Within vdW-DF-cx, Li₈PbO₆ in R3̄ (at p = 2.5 GPa) is found to have a mh* (harmonic average over directions) of 1.596 m0.